Calculated properties

crystal & space group & case & method & remark & result \\
\hline
AlCTi2 & P6_3/mmc, no. 194 & Ar bound to the Ti vacancy, Ar (neighbours: 5 Ti, 7 Al), one Al shifted to an Ti site, energy incl. vacancy formation, Ar referenced to gaseous Ar, removed Ti to the pure element & r²SCAN+rVV10 on rescaled r²SCAN geometries & not checked against measurements & solution energy (without zero-point energy) 6.44 eV; solution energy (with zero-point energy from r2SCAN) 6.47 eV \\
interstitial cobalt impurity in amorphous hydrogenated silicon-rich nitride (SiN:H, 13% H) & - & +2 charge state, Fermi level at the middle of the gap, averaged over supercells using the most stable site in each & r²SCAN+rVV10 on r²SCAN geometries & not checked against measurements; the glass is a bond-switching model; charge or spin leaves the guest in some cells; the glass settled further in some cells & solution energy (against bulk Co) 3.10 eV; solution energy (against a free Co atom) -1.79 eV \\
an extra Fe atom in organosilicate glass (SiCOH) with CH2 as a quarter of its bridges & - & charge -1, Fermi level at mid-gap, mean over cells' lowest sites & HSE06 on r²SCAN geometries & not checked against measurements; the glass is a bond-switching model & solution energy (against a free Fe atom) 0.84 eV \\
NbN & P-6m2 & interstitial Ti & RPBE on r²SCAN geometries & not checked against measurements & solution energy (against bulk Ti) 8.99 eV \\
NiSi2 & Fm-3m, no. 225 & W_Si defect & optB86b-vdW on r²SCAN geometries & not checked against measurements & solution energy (against bulk W and bulk Si) 1.64 eV \\
RuTi & Pm-3m, no. 221 & Os_Ru defect, rich limits from the elemental reference phases or the onset of spontaneous vacancy formation, neglecting secondary compound phases & r2SCAN & not checked against measurements & solution energy (Ru-rich, Os from bulk Os) 0.06 eV; solution energy (Ti-rich, Os from bulk Os) -1.64 eV \\
Mo3Si & Pm-3n, no. 223 & Pt_Si defect, rich limits from the elemental reference phases or the onset of spontaneous vacancy formation, neglecting secondary compound phases & optB86b-vdW on r²SCAN geometries & not checked against measurements & solution energy (Mo-rich, Pt from bulk Pt) -0.46 eV; solution energy (Si-rich, Pt from bulk Pt) 0.77 eV \\
HfN & Fm-3m, no. 225 & Y_Hf defect, rich limits from the elemental reference phases or the onset of spontaneous vacancy formation, neglecting secondary compound phases & RPBE on r²SCAN geometries & not checked against measurements & solution energy (Hf-rich, Y from bulk Y) -0.49 eV; solution energy (N-rich, Y from bulk Y) -1.25 eV \\
zinc interstitial in amorphous SrTiO3 & - & +2 charge state, Fermi level at the middle of the gap, averaged over supercells using the most stable site in each & HSE06 on r²SCAN geometries & not checked against measurements; a learned potential made the glass & solution energy (against a free Zn atom) -2.28 eV \\
germanium interstitial in amorphous Zr2Al2O7 & - & +1 charge state, Fermi level at the middle of the gap, averaged over supercells using the most stable site in each & DD-PBE0 on r²SCAN geometries & not checked against measurements; a learned potential made the glass; charge or spin leaves the guest in some cells & solution energy (against a free Ge atom) -1.54 eV \\
Ni2Si & Pnma, no. 62 & Be_Ni defect, most favorable crystallographically distinct site, rich conditions limited only by the pure elements or spontaneous vacancies, no other intermetallics or compounds included & r2SCAN & not checked against measurements & solution energy (Ni-rich, Be from bulk Be) 0.76 eV; solution energy (Si-rich, Be from bulk Be) -0.03 eV \\
Al2Au & Fm-3m, no. 225 & Zn_Au defect & optB86b-vdW on r²SCAN geometries & not checked against measurements & solution energy (against bulk Zn and bulk Au) 1.43 eV \\
Si2W & I4/mmm, no. 139 & Re_Si defect & RPBE on r²SCAN geometries & not checked against measurements; may not be converged with the cell's size & solution energy (against bulk Re and bulk Si) 3.77 eV \\
CW & P-6m2, no. 187 & Au_W defect & r2SCAN & not checked against measurements & solution energy (against bulk Au and bulk W) 5.62 eV \\
SnO2 (amorphous) & - & one Kr atom, deepest energy well in a single cell, centered 2.69 Å from the closest atom of the undisturbed matrix, with a closest contact of 2.83 Å between Kr and O & r²SCAN on r²SCAN+rVV10 geometries & not checked against measurements; a learned potential made the glass & solution energy (from the free gas, negative if bound) 0.70 eV \\
CZr & Fm-3m, no. 225 & W_Zr defect & RPBE on r²SCAN geometries & not checked against measurements & solution energy (against bulk W and bulk Zr) 1.66 eV \\
CMo & P-6m2, no. 187 & Si_Mo defect & PBEsol on r²SCAN geometries & not checked against measurements & solution energy (against bulk Si and bulk Mo) 3.85 eV \\
AlMo3 & Pm-3n, no. 223 & Pt_Al defect & r2SCAN & not checked against measurements & solution energy (against bulk Pt and bulk Al) 0.71 eV \\
Au & Fm-3m, no. 225 & N_i defect, most favorable position, N 4-fold coordinated by Au, with respect to N in gaseous N2 & PBEsol on rescaled r²SCAN geometries & the same calculation in r2SCAN missed its lab check on heats of solution & solution energy (without zero-point energy) 3.64 eV; solution energy (with zero-point energy from r2SCAN) 3.65 eV \\
beryllium interstitial in amorphous Ti42Si8N50 & - & starting positions at the largest voids, after relaxation, mean over sites & RPBE on r²SCAN geometries & not checked against measurements; a learned potential made the glass & solution energy (against bulk Be) -0.44 eV \\
CTa & Fm-3m, no. 225 & S bound to the C vacancy, S neighbouring 6 Ta and 12 C, vacancy creation included, S from H2S precursor giving off H2, C removed to its elemental phase & PBEsol on rescaled r²SCAN geometries & not checked against measurements & solution energy (without zero-point energy) 1.75 eV; solution energy (with zero-point energy from r2SCAN) 1.69 eV \\
an extra Cd atom in porous organosilicate glass (SiCOH) with two methyl groups to three Si & - & charge +2, Fermi level at mid-gap, mean over cells' lowest sites & HSE06 on r²SCAN geometries & not checked against measurements; the glass is a bond-switching model & solution energy (against a free Cd atom) 2.44 eV \\
Si3Ti5 & P6_3/mcm, no. 193 & H_i defect, most favorable position, H 6-fold coordinated by Ti, with respect to H in gaseous H2 & RPBE on rescaled r²SCAN geometries & not checked against measurements & solution energy (without zero-point energy) -0.38 eV; solution energy (with zero-point energy from r2SCAN) -0.38 eV \\
AlN2Ti & I4_1/amd, no. 141 & S bound to the Ti vacancy, S with 2 N neighbours, one Al atom relocated onto the Ti sublattice, energy includes vacancy creation, S sourced from H2S with H2 evolved, removed Ti to its pure element & r2SCAN & not checked against measurements & solution energy (without zero-point energy) 7.23 eV; solution energy (with zero-point energy) 7.17 eV \\
Al3O3N (amorphous) & - & one N2 molecule, deepest energy well in a single cell, centered 2.11 Å from the closest atom of the undisturbed matrix, with a closest contact of 2.33 Å between N and Al & r²SCAN+rVV10 & not checked against measurements; a learned potential made the glass; for the intact gas, which may also react with the glass & solution energy (from the free gas, negative if bound) 2.26 eV; zero-point correction to the solution energy 0.08 eV \\
AlNTi2 & P6_3/mmc, no. 194 & B bound to the Al vacancy, B coordination: 6 Al + 6 Ti, vacancy E_f included, reference states: α-B (rhombohedral) and pure Al & RPBE on rescaled r²SCAN geometries & not checked against measurements & solution energy (without zero-point energy) 2.21 eV \\
Na2Si2O5 (amorphous) & - & one triplet O2 molecule, deepest energy well in a single cell, centered 2.32 Å from the closest atom of the undisturbed matrix, with a closest contact of 2.45 Å between O and Na & PBE0-D3(BJ) on r²SCAN+rVV10 geometries & not checked against measurements; a learned potential made the glass; the search can miss sites where the gas takes an electron or reacts & solution energy (from the free gas, negative if bound) 0.24 eV \\
NV & P-6m2, no. 187 & Be_N defect & r2SCAN & not checked against measurements; a structure wasn't relaxed in its final electronic state & solution energy (against bulk Be and N2) 6.87 eV \\
interstitial Co in organosilicate glass (SiCOH) where methyl groups number one-third of the Si atoms & - & -1 charge state, Fermi level at the middle of the gap, averaged over supercells using the most stable site in each & r2SCAN & not checked against measurements; the glass is a bond-switching model & solution energy (against bulk Co) 5.14 eV; solution energy (against a free Co atom) 0.51 eV \\
RhSi & Pnma, no. 62 & Zr_Si defect & PBEsol on r²SCAN geometries & not checked against measurements & solution energy (against bulk Zr and bulk Si) 1.75 eV \\
RuSi & Pm-3m, no. 221 & Hf_Ru defect & optB86b-vdW on r²SCAN geometries & not checked against measurements; may not be converged with the cell's size & solution energy (against bulk Hf and bulk Ru) 2.13 eV \\
AlRu & Pm-3m, no. 221 & La_Al defect & r2SCAN & not checked against measurements & solution energy (against bulk La and bulk Al) 3.03 eV \\